Formula & Space group & Case & Method & Remark & Formation energy [eV per atom] \\
\hline
silver indium selenide (AgIn5Se8) & P-42m, #111 & - & r2SCAN & - & -0.6 \\
Zn3CdSTe3 & R3m, #160 & - & PET-OMat-S (machine-learned potential) & - & -0.5 \\
Pd10CdNi & C2/m & - & SevenNet-0 (machine-learned potential) & - & -0.1 \\
hafnium tin selenide (Hf3SnSe8) & P2/m, #10 & ultrathin sheet, 1-layer & PET-MAD-S 1.6+D3(BJ) (machine-learned potential) & - & -1.2 \\
cadmium zinc sulfide (Cd2ZnS3) & Cc, #9 & - & HSE06 & - & -0.8 \\
intermetallic ScHf2Al3 & Imma, #74 & - & r2SCAN & - & -0.4 \\
MgCd3O4 & Pmmm & - & RPA@r2SCAN & doubtful: it includes the strain energy of another functional's geometry & -1.7 \\
ScPtSn & P63mc & - & r2SCAN+SOC & - & -1.0 \\